Q: What does Boltzmann equation in r²SCAN+rVV10 give for OsMo2Te4 [#2] (temperature: 300)?
A: The κl,avg (300 K, phonon BTE, r2SCAN) is 7.47 W/mK, the minimum principal component of κph(300 K) from the BTE at the r²SCAN level is 7.01 W/mK, the ratio of κL in the most conductive direction to that in the least conductive at 300 K (Boltzmann transport, r²SCAN) is 1.13, the r2SCAN Boltzmann-equation mean phonon linewidth relative to frequency at 300 K is 0.63 % and the fraction of the phonon thermal conductivity carried by interband tunneling at 300 K (r2SCAN BTE) is 0.62 %.